Computed values

According to HISS+SOC, the (101) tetragonal AgLaOSe surface in P4/nmm, no. 129 (11.2 Å thick) has a calculated smallest direct gap of 2.248 eV.
At the PET-MAD-S 1.6+D3(BJ) (machine-learned potential) level, trigonal GeBiTe3 in P-31m, no. 162 shows a shear modulus (Hill average) of 13.27 GPa, a Young's modulus (Hill average) of 33.68 GPa, an elastic constant C11 of 57.85 GPa, an elastic constant C12 of 18.61 GPa, an elastic constant C13 of 13.42 GPa and an elastic constant C33 of 27.77 GPa.
According to GGA-PBEsol, the (100) tetragonal GaAg2BS4 surface in I-4, no. 82 (11.0 Å thick) has an electron affinity of 4.81 eV.
At the PET-MAD-S 1.6 (machine-learned potential) level, orthorhombic SnAuBa in Cmcm, no. 63 shows a volume of 31.7 Å³/atom.
According to PET-MAD-S 1.6 (machine-learned potential), a substitutional scandium impurity at the platinum site (next to 12 Pt) in cubic CuPt7 in Fm-3m, no. 225 (1 of 28 replaced) has a substitution energy of -3.90 eV.
At the HSE12s level, a substitutional carbon impurity at the nitrogen site in antiperovskite CuCo3N (1 of 8 replaced) shows a net spin moment of the cell of 47.07 μB and a largest spin moment on one atom of 2.088 μB.
At the r²SCAN level, the (100) tetragonal MoZrN surface in P4/nmm, no. 129 (4.8 Å thick) shows a density of states within about 0.2 eV of the Fermi level of 0.941 states/eV per atom.
According to HISS, tetragonal RhIr8 in I4/mmm, no. 139 has a density of states within about 0.2 eV of the Fermi level of 0.659 states/eV per atom.